Relaxed structures from a DFT study of these cases:
- dimethylamine adsorbed on a full inhibitor layer of (dimethylamino)trimethylsilane (bound by SiMe3(NMe2) + H* → SiC3H9* + C2H7N; 0.7 per nm²) on methylated amorphous SiO2 (a model of SiOCH), with 2.8 Si-CH3 and 1.4 OH per nm²
- the reaction C3H9Si* + HNMe2 → C5H15NSi + H* (HNMe2 = dimethylamine) at a full inhibitor layer of (dimethylamino)trimethylsilane (bound by SiMe3(NMe2) + H* → SiC3H9* + C2H7N; 0.7 per nm²) on methylated amorphous SiO2 (a model of SiOCH), with 2.8 Si-CH3 and 1.4 OH per nm²

They can include metastable forms and reference structures, such as a clean host or a free molecule. Learned potentials proposed many of the starting structures, and made any amorphous part.

A slab (C9H35NO56Si30), relaxed in r2SCAN+rVV10 with the first 34 atoms held:
131
Lattice="12.0481 0 0 -0.1842 12.0409 0 0 0 30" pbc="T T F"
H 6.495 8.504 6
H 1.397 2.37 6.221
H 5.891 4.253 6.189
H 11.44 11.547 6.235
O 0.269 11.591 6.618
O 0.771 2.226 6.933
O 8.161 3.645 7.092
H 10.633 4.226 7.212
Si 6.606 3.958 7.436
Si 6.571 8.685 7.449
Si 0.771 0.764 7.654
O 7.192 10.182 7.744
H 2.94 4.14 7.884
Si 9.444 3.98 8.027
O 5.941 2.668 8.148
O 7.549 7.546 8.092
O 5.076 8.57 8.086
O 2.237 0.405 8.21
O 6.488 5.182 8.481
O 9.145 0.083 8.704
O 11.695 0.874 8.784
O 9.067 5.368 8.81
O 3.884 10.753 8.875
O 9.703 2.679 8.951
Si 7.654 6.183 8.968
Si 7.948 10.878 9.001
Si 3.326 0.06 9.346
Si 10.2 1.178 9.301
Si 4.285 9.267 9.312
O 8.806 9.659 9.647
O 2.968 8.441 9.835
O 6.863 11.426 10.101
O 5.329 9.28 10.562
O 2.308 11.819 10.685
Si 3.017 4.3 9.332
O 3.009 5.895 9.474
O 4.473 1.164 9.663
Si 5.37 2.514 9.673
O 4.386 3.746 9.99
O 1.803 3.605 10.155
O 7.301 6.465 10.514
Si 2.846 7.026 10.585
O 6.537 2.626 10.819
O 10.328 1.087 10.903
Si 9.2 9.478 11.212
O 1.408 6.796 11.303
O 11.728 3.26 11.546
O 10.68 10.023 11.468
O 4.132 7.035 11.588
Si 1.299 3.319 11.669
O 9.016 7.965 11.72
Si 7.094 11.468 11.714
Si 10.474 2.325 11.936
O 9.048 3.151 11.882
Si 7.668 7.091 11.95
Si 4.967 8.404 11.918
Si 7.585 2.408 12.045
Si 2.002 0.299 12.128
O 7.944 0.844 12.058
O 8.172 10.347 12.096
O 1.971 1.932 12.21
O 0.31 11.841 12.323
O 6.406 7.968 12.516
O 1.68 4.576 12.653
O 5.861 11.283 12.742
Si 1.154 6.123 12.766
Si 11.44 10.602 12.768
O 3.978 9.257 12.866
O 7.982 5.958 13.031
O 0.304 9.36 13.25
O 2.73 11.623 13.26
O 10.782 1.805 13.421
O 11.693 6.13 13.37
O 7.091 2.742 13.555
H 9.224 3.906 13.743
O 1.925 7.169 13.76
O 10.407 11.218 13.872
Si 3.355 10.288 13.954
Si 1.135 8.492 14.339
Si 5.966 11.244 14.408
Si 10.351 0.679 14.506
O 9.185 4.304 14.624
Si 8.491 5.785 14.57
H 7.052 9.097 14.612
H 8.266 10.365 14.707
O 8.8 0.982 14.832
Si 7.41 1.844 14.921
Si 11.275 6.526 14.934
O 9.683 6.85 14.928
O 2.268 9.504 14.877
O 4.526 10.728 14.947
O 6.25 0.714 14.954
C 7.259 10.091 15.01
H 2.255 1.416 15.129
H 1.245 2.862 15.17
O 0.031 7.904 15.364
H 6.234 5.448 15.458
C 7.099 6.05 15.738
H 6.802 7.1 15.71
O 11.219 0.796 15.831
C 1.709 2.093 15.791
H 11.354 4.251 15.849
C 11.774 5.217 16.122
H 7.21 10.043 16.1
H 0.814 5.135 16.163
H 2.448 2.583 16.431
C 7.302 2.752 16.511
H 6.396 3.355 16.572
H 9.838 10.328 16.611
H 8.166 3.384 16.696
H 1.455 11.02 16.651
Si 0.461 1.153 16.809
H 7.375 5.812 16.766
H 11.429 5.475 17.127
H 7.246 1.994 17.296
C 0.999 11.612 17.447
H 10.02 8.197 17.543
N 9.772 10.267 17.621
H 9.367 0.225 17.724
H 8.321 8.685 17.723
H 11.209 2.985 17.878
H 0.216 11.007 17.913
H 7.824 11.134 17.902
C 9.36 8.93 18.005
C 8.891 11.298 18.133
C 11.837 2.162 18.225
H 1.775 11.816 18.19
H 0.597 2.589 18.824
H 11.234 1.533 18.883
H 9.438 8.827 19.091
H 8.982 11.344 19.222

A slab (C9H35NO56Si30), relaxed in r2SCAN+rVV10 with the first 34 atoms held:
131
Lattice="12.0481 0 0 -0.1842 12.0409 0 0 0 30" pbc="T T F"
H 6.495 8.504 6
H 1.397 2.37 6.221
H 5.891 4.253 6.189
H 11.44 11.547 6.235
O 0.269 11.591 6.618
O 0.771 2.226 6.933
O 8.161 3.645 7.092
H 10.633 4.226 7.212
Si 6.606 3.958 7.436
Si 6.571 8.685 7.449
Si 0.771 0.764 7.654
O 7.192 10.182 7.744
H 2.94 4.14 7.884
Si 9.444 3.98 8.027
O 5.941 2.668 8.148
O 7.549 7.546 8.092
O 5.076 8.57 8.086
O 2.237 0.405 8.21
O 6.488 5.182 8.481
O 9.145 0.083 8.704
O 11.695 0.874 8.784
O 9.067 5.368 8.81
O 3.884 10.753 8.875
O 9.703 2.679 8.951
Si 7.654 6.183 8.968
Si 7.948 10.878 9.001
Si 3.326 0.06 9.346
Si 10.2 1.178 9.301
Si 4.285 9.267 9.312
O 8.806 9.659 9.647
O 2.968 8.441 9.835
O 6.863 11.426 10.101
O 5.329 9.28 10.562
O 2.308 11.819 10.685
Si 3.016 4.298 9.33
O 3.021 5.894 9.461
O 4.474 1.163 9.662
Si 5.367 2.514 9.669
O 4.382 3.743 9.99
O 1.801 3.606 10.154
O 7.31 6.463 10.517
Si 2.854 7.021 10.574
O 6.537 2.631 10.806
O 10.32 1.084 10.904
Si 9.203 9.485 11.213
O 1.408 6.789 11.273
O 11.725 3.251 11.541
O 10.679 10.039 11.476
O 4.138 7.029 11.58
Si 1.295 3.316 11.668
O 9.023 7.971 11.72
Si 7.089 11.466 11.715
Si 10.465 2.326 11.933
O 9.039 3.152 11.877
Si 4.971 8.398 11.917
Si 7.575 2.413 12.037
Si 7.681 7.091 11.952
Si 2.005 0.297 12.131
O 7.925 0.847 12.061
O 8.174 10.351 12.097
O 1.972 1.932 12.214
O 0.313 11.843 12.335
O 6.411 7.959 12.517
O 1.669 4.578 12.647
Si 1.144 6.128 12.736
O 5.86 11.261 12.745
Si 11.428 10.617 12.784
O 3.978 9.242 12.868
O 8.021 5.963 13.033
O 11.675 6.158 13.317
O 0.271 9.366 13.283
O 2.735 11.612 13.257
O 10.76 1.817 13.424
O 7.06 2.761 13.535
O 1.917 7.173 13.73
H 9.217 3.859 13.763
O 10.397 11.244 13.883
Si 3.352 10.274 13.954
Si 1.125 8.48 14.338
Si 5.956 11.246 14.411
Si 10.31 0.7 14.511
O 9.162 4.262 14.64
Si 8.5 5.757 14.576
H 7.057 9.116 14.708
H 8.27 10.388 14.739
O 8.753 1.002 14.81
O 6.204 0.73 14.926
Si 7.364 1.86 14.901
Si 11.313 6.473 14.914
O 2.259 9.495 14.877
O 9.717 6.773 14.988
O 4.523 10.71 14.95
C 7.264 10.129 15.056
H 2.21 0.979 15.434
H 6.207 5.475 15.366
O 0.048 7.857 15.372
H 1.604 2.608 15.744
H 11.509 4.145 15.673
C 7.079 6.036 15.706
H 6.817 7.097 15.7
O 11.145 0.868 15.85
H 0.979 5.047 15.845
C 11.941 5.103 15.965
H 7.223 10.131 16.148
C 1.812 1.64 16.208
C 7.231 2.761 16.494
H 6.327 3.367 16.544
H 8.094 3.388 16.695
H 7.294 5.755 16.737
H 0.766 10.587 16.76
H 2.605 1.787 16.946
Si 0.286 0.919 16.993
H 11.735 5.273 17.024
H 7.161 2.002 17.277
H 9.519 5.117 17.469
C 0.415 11.222 17.575
H 10.235 7.348 17.755
H 11.556 10.772 17.986
H 11.435 2.982 18.056
H 8.527 7.264 18.234
C 11.687 1.971 18.385
N 9.659 5.444 18.419
H 1.181 11.202 18.354
C 9.54 6.892 18.462
H 10.783 1.523 18.805
H 7.662 5.058 19.121
H 0.367 2.061 19.194
H 8.811 3.702 19.205
C 8.715 4.783 19.304
H 9.804 7.239 19.463
H 8.951 5.048 20.337

A slab (C7H28O56Si30), relaxed in r2SCAN+rVV10 with the first 34 atoms held:
121
Lattice="12.0481 0 0 -0.1842 12.0409 0 0 0 30" pbc="T T F"
H 6.495 8.504 6
H 1.397 2.37 6.221
H 5.891 4.253 6.189
H 11.44 11.547 6.235
O 0.269 11.591 6.618
O 0.771 2.226 6.933
O 8.161 3.645 7.092
H 10.633 4.226 7.212
Si 6.606 3.958 7.436
Si 6.571 8.685 7.449
Si 0.771 0.764 7.654
O 7.192 10.182 7.744
H 2.94 4.14 7.884
Si 9.444 3.98 8.027
O 5.941 2.668 8.148
O 7.549 7.546 8.092
O 5.076 8.57 8.086
O 2.237 0.405 8.21
O 6.488 5.182 8.481
O 9.145 0.083 8.704
O 11.695 0.874 8.784
O 9.067 5.368 8.81
O 3.884 10.753 8.875
O 9.703 2.679 8.951
Si 7.654 6.183 8.968
Si 7.948 10.878 9.001
Si 3.326 0.06 9.346
Si 10.2 1.178 9.301
Si 4.285 9.267 9.312
O 8.806 9.659 9.647
O 2.968 8.441 9.835
O 6.863 11.426 10.101
O 5.329 9.28 10.562
O 2.308 11.819 10.685
Si 3.018 4.298 9.33
O 3.015 5.893 9.468
O 4.473 1.164 9.661
Si 5.367 2.513 9.67
O 4.386 3.746 9.99
O 1.805 3.598 10.149
O 7.305 6.462 10.517
Si 2.849 7.023 10.579
O 6.536 2.621 10.811
O 10.326 1.089 10.903
Si 9.202 9.48 11.212
O 1.405 6.791 11.285
O 11.727 3.266 11.534
O 10.68 10.027 11.479
O 4.134 7.033 11.583
Si 1.299 3.316 11.664
O 9.019 7.966 11.718
Si 7.094 11.466 11.715
Si 10.466 2.34 11.921
O 9.038 3.159 11.862
Si 4.968 8.402 11.918
Si 7.581 2.41 12.036
Si 7.674 7.091 11.952
Si 2.004 0.294 12.132
O 7.938 0.844 12.066
O 8.174 10.347 12.096
O 1.963 1.928 12.212
O 0.314 11.83 12.335
O 6.408 7.964 12.517
O 1.689 4.575 12.641
Si 1.159 6.121 12.749
O 5.863 11.269 12.743
Si 11.427 10.609 12.787
O 3.977 9.25 12.869
O 8.005 5.965 13.037
O 0.26 9.356 13.301
O 2.737 11.618 13.26
O 10.757 1.83 13.411
O 11.701 6.122 13.359
O 7.079 2.755 13.539
O 1.933 7.176 13.732
H 9.213 3.887 13.761
O 10.386 11.249 13.872
Si 3.353 10.282 13.957
Si 1.134 8.477 14.346
Si 5.965 11.246 14.408
Si 10.333 0.711 14.497
O 9.156 4.28 14.641
Si 8.5 5.778 14.579
H 7.072 9.115 14.687
H 8.278 10.392 14.729
O 6.235 0.724 14.932
O 8.788 1.022 14.859
Si 7.383 1.867 14.913
Si 11.306 6.472 14.939
O 2.261 9.502 14.881
O 4.53 10.717 14.95
O 9.716 6.807 14.959
C 7.273 10.125 15.045
H 6.22 5.51 15.43
O 0.072 7.84 15.388
C 7.101 6.078 15.73
H 6.84 7.138 15.706
O 11.269 0.885 15.779
H 11.428 4.154 15.759
H 0.877 5.054 16.076
C 11.834 5.117 16.066
H 7.232 10.117 16.137
C 7.205 2.791 16.487
H 6.311 3.415 16.475
H 8.068 3.408 16.72
H 7.35 5.823 16.76
H -0.136 10.08 16.868
H 10.17 10.269 17.029
H 1.92 0.464 17.143
H 11.509 5.325 17.088
Si 11.51 0.401 17.344
H 7.075 2.052 17.281
C 11.133 10.594 17.434
H 1.293 2.014 17.708
C 1.182 0.931 17.799
H 9.225 0.939 18.108
H 10.29 2.334 18.292
C 10.231 1.248 18.4
H 11.192 10.24 18.467
H 1.426 0.654 18.826
H 10.359 1.008 19.457

A molecule (C5H15NSi), relaxed in r2SCAN+rVV10:
22
C5H15NSi
Si -0.472 0.039 0.436
C 0.09 0.661 2.106
H -0.748 0.643 2.806
H 0.882 0.045 2.536
H 0.454 1.689 2.048
C -2.001 0.966 -0.109
H -2.776 0.885 0.657
H -2.425 0.572 -1.034
H -1.789 2.027 -0.26
C -0.898 -1.783 0.577
H -0.038 -2.368 0.912
H -1.218 -2.19 -0.386
H -1.709 -1.952 1.289
C 0.545 0.11 -2.122
N 0.794 0.335 -0.712
C 2.179 0.082 -0.369
H 1.176 0.769 -2.731
H 0.759 -0.925 -2.433
H -0.494 0.327 -2.371
H 2.482 -0.963 -0.55
H 2.365 0.31 0.681
H 2.841 0.718 -0.968
